First-principles data

According to optB88-vdW//r²SCAN+rVV10, the reaction PCl3 → PCl2* + Cl* on H/Si(100)-(2×1) at one H per dimer atom (1.18 nm² of surface per supercell) (remark: not checked against measurements) has a reaction energy (from the separated reactants to the adsorbed products, with the surface annealed) of -1.06 eV.
At the optB88-vdW//rev-vdW-DF2 level, the transformation of the adsorbed C(CH)CHCHCHCH ring into CHCHCHCHCCH* at the Si-terminated PtSi(011) surface (axes chosen so that b < a < c) (remark: the same calculation in rev-vdW-DF2 missed its lab check) shows an activation barrier from the adsorbed reactant of 1.66 eV.
At the r²SCAN+rVV10 level, an isolated slab with 6 metal-atom layers built from bulk P21/c Hf<sub>0.5</sub>Zr<sub>0.5</sub>O<sub>2</sub> in the (100) orientation (alternating Hf/Zr layers, NH substituted for O at 2 site(s) per 27 Å² cell on each side) (remark: not checked against measurements) shows a mean cation Bader charge in cation layer 1 (counted from the surface, mean of both faces) of 2.51 e, a mean cation Bader charge in cation layer 2 (counted from the surface, mean of both faces) of 2.62 e and a mean cation Bader charge in cation layer 3 (counted from the surface, mean of both faces) of 2.66 e.
According to LAK on r²SCAN geometries, an O atom (bonded to 2 In and 2 Zn; 3.00 Å from the defect) at an O vacancy holding one H (charge -1; as H on metal; the missing O was bonded to 1 Ga and 2 Zn; nearest metals Zn at 2.0 Å, Zn at 2.0 Å, Ga at 2.1 Å, In at 2.6 Å and Ga at 3.3 Å) in amorphous In-Ga-Zn oxide (In:Ga:Zn = 5:1:3) (remark: such values missed their lab check; a learned potential made the glass; metals trap two of the electrons, and in HSE06 such forms are almost never as stable as charge +1) has a quadrupole coupling C_Q of ¹⁷O of 2.35 MHz.